crystal, functional, remark, "upper-bound log10 k(p→∞) at 200 °C, with k in s⁻¹", "upper-bound log10 k(p→∞) at 300 °C, with k in s⁻¹", "upper-bound log10 k(p→∞) at 400 °C, with k in s⁻¹"
gas-phase reaction AlMe3(OH2) → AlMe3 + H2O, a collision-limit estimate on ωB97M-V//PBE0-D3(BJ), not checked against measurements, 9.6, 10.7, 11.5